Simulation summary

Formula, Case, Functional, Remark, Result
gas-phase reaction Mg(dmap)2 + H2O → Mg(OH)(dmap) + Hdmap, dmap: 1-dimethylamino-2-propoxo, CCSD(T)//PBE0-D3(BJ), not checked against measurements, enthalpy change of the reaction at 298 K 74.5 kJ/mol
the gas-phase silylation TaF5 + Si2H6 → Ta(SiH3)F4 + SiH3F, -, ωB97M-V//ωB97X-D3(BJ), not checked against measurements, "ΔH of reaction at 298 K 44.4 kJ/mol; ΔG_rxn (100 °C, 1 bar) 36.8 kJ/mol; ΔG_rxn (200 °C, 1 bar) 35.3 kJ/mol; ΔG_rxn (300 °C, 1 bar) 33.9 kJ/mol; ΔG_rxn (400 °C, 1 bar) 32.6 kJ/mol"
reaction Al(CH3)2Cl(g) + Si2H6(g) → Al(SiH3)(CH3)2(g) + SiH3Cl(g), -, PW6B95-D3(BJ)//ωB97X-D3(BJ), not checked against measurements, ΔH of reaction at 298 K 83.0 kJ/mol
gas-phase reaction Nb(NEtMe)5 + NH3 → Nb(NH2)(NEtMe)4 + HNEtMe, -, ωB97M(2)//PBE0-D3(BJ), not checked against measurements, enthalpy change of the reaction at 298 K 4.2 kJ/mol
gas-phase abstraction Rh(cod)Cp + H → Rh(cyclo[CH2CH2CHCHCH2CHCHCH])Cp + H2, "cod: 1,5-cyclooctadiene", PBE0-D3(BJ)//ωB97X-D3(BJ), the same calculation in ωB97M-V missed its lab check on transition metals' reaction enthalpies, ΔH of reaction at 298 K -57.6 kJ/mol
gas-phase reaction TaCl5 + HF → TaFCl4 + HCl, -, ωB97M-V//PBE0-D3(BJ), -, enthalpy change of the reaction at 298 K -35.8 kJ/mol; Gibbs free energy of reaction at 298 K and 1 bar -39 kJ/mol; Gibbs free energy of reaction at 500 K and 1 bar -41 kJ/mol; Gibbs free energy of reaction at 700 K and 1 bar -43 kJ/mol
gas-phase protolysis WH2Cp2 + HI → WHCp2I + H2, -, PW6B95-D3(BJ)//ωB97X-D3(BJ), the same calculation in ωB97M-V missed its lab check on transition metals' reaction enthalpies, ΔH of reaction at 298 K -81.7 kJ/mol
gas-phase reaction Al(CH3CH(CH2)CH3)I2 → Al(CH3)I2 + CH3CHCH2, -, rev-vdW-DF2//PBE0-D3(BJ), not checked against measurements, molar reaction enthalpy at 298 K 76.8 kJ/mol
addition reaction WO2Cl2 + CH4 → W(CH3O)(OH)Cl2 in the gas phase, -, PW6B95-D3(BJ)//ωB97X-D3(BJ), not checked against measurements; strong spin-orbit coupling is left out, ΔH of reaction at 298 K 201.9 kJ/mol
gas-phase reaction HfCp2Cl2 + SiH3NHSiH3 → Hf(N(SiH3)2)CpCl2 + CpH, second reactant: a molecular model of an imide bridge; surface modeled: silicon nitride, ωB97M-V//ωB97X-D3(BJ), not checked against measurements, "ΔH of reaction at 298 K 53.8 kJ/mol; ΔG_rxn (100 °C, 1 bar) 54.1 kJ/mol; ΔG_rxn (200 °C, 1 bar) 54.2 kJ/mol; ΔG_rxn (300 °C, 1 bar) 54.3 kJ/mol; ΔG_rxn (400 °C, 1 bar) 54.5 kJ/mol"
gas-phase reaction ZrCp(NMe2)3 + NH3 → ZrCp(NH2)(NMe2)2 + HNMe2, -, PBE0-D3(BJ), not checked against measurements, "enthalpy change of the reaction at 298 K 3.7 kJ/mol; ΔS(298 K, 1 bar) for the reaction 26 J/(mol K)"
gas-phase reaction InMe2(NiPr2) → InMe2(NHiPr) + propene, -, PBE0-D3(BJ), not checked against measurements, "enthalpy change of the reaction at 298 K 73.5 kJ/mol; ΔS(298 K, 1 bar) for the reaction 195 J/(mol K)"
the gas-phase reaction Sr(OEt)2 → SrH(OEt) + MeCHO, -, r2SCAN-D4//PBE0-D3(BJ), not checked against measurements, enthalpy change of the reaction at 298 K 226.4 kJ/mol
gas-phase reaction Bi(OtBu)3 → Bi(OH)(OtBu)2 + Me2C=CH2, -, r2SCAN-D4//PBE0-D3(BJ), not checked against measurements, enthalpy change of the reaction at 298 K 61.5 kJ/mol
gas-phase reaction CH3CHCHCCH → CH2CHCHCCH + H, -, RPBE//PBE0-D3(BJ), -, molar reaction enthalpy at 298 K 314.1 kJ/mol
gas-phase abstraction Ir(EtCp)(chd) + CH3 → Ir(cyclo[CH2CHCHCHCHCH])(EtCp) + CH4, "chd: 1,3-cyclohexadiene", ωB97M-V//ωB97X-D3(BJ), this method missed its lab check on transition metals' reaction enthalpies, "ΔH of reaction at 298 K -61.7 kJ/mol; ΔG_rxn (100 °C, 1 bar) -64.8 kJ/mol; ΔG_rxn (200 °C, 1 bar) -65.6 kJ/mol; ΔG_rxn (300 °C, 1 bar) -66.4 kJ/mol; ΔG_rxn (400 °C, 1 bar) -67.1 kJ/mol"
gas-phase reaction ZnCl2 → ZnCl + Cl, -, CCSD(T)//PBE0-D3(BJ), -, molar reaction enthalpy at 298 K 431.9 kJ/mol
gas-phase reaction cyclo[C(CH2CH3)(SiI3)CHCHCHCH] → cyclo[C(CHCH3)CHCHCHCH] + SiHI3, -, CCSD(T)//PBE0-D3(BJ), not checked against measurements, molar reaction enthalpy at 298 K 128.2 kJ/mol
the gas-phase ligand exchange BCl3 + Al(C2H5)3 → BCl2CH2CH3 + Al(C2H5)2Cl, -, r2SCAN-D4//ωB97X-D3(BJ), not checked against measurements, ΔH of reaction at 298 K -126.2 kJ/mol
gas-phase reaction Co(iPr-amd)2 → Co(CH3CH(CH3)NC(CH3)NCHCH3)(iPr-amd) + CH3, "iPr-amd: N,N'-diisopropylacetamidinate", ωB97M-V//PBE0-D3(BJ), not checked against measurements; spin-contaminated; a ground state's spin is unsure, molar reaction enthalpy at 298 K 308.0 kJ/mol
gas-phase reaction Mg(iBu)2 → MgH(iBu) + Me2C=CH2, -, ωB97M(2)//PBE0-D3(BJ), not checked against measurements, enthalpy change of the reaction at 298 K 88.0 kJ/mol
gas-phase reaction BiCl3 + NH3 → BiCl2(NH2) + HCl, -, ωB97M-V//PBE0-D3(BJ), not checked against measurements, enthalpy change of the reaction at 298 K 79.7 kJ/mol; Gibbs free energy of reaction at 298 K and 1 bar 76 kJ/mol; Gibbs free energy of reaction at 500 K and 1 bar 74 kJ/mol; Gibbs free energy of reaction at 700 K and 1 bar 71 kJ/mol
the gas-phase reaction CHF3 → CF3 + H, -, rev-vdW-DF2//PBE0-D3(BJ), not checked against measurements, molar reaction enthalpy at 298 K 433.4 kJ/mol
the gas-phase reaction GeMe3(OEt) → GeMe3(OH) + C2H4, -, PBE0-D3(BJ), not checked against measurements, "enthalpy change of the reaction at 298 K 69.5 kJ/mol; ΔS(298 K, 1 bar) for the reaction 161 J/(mol K)"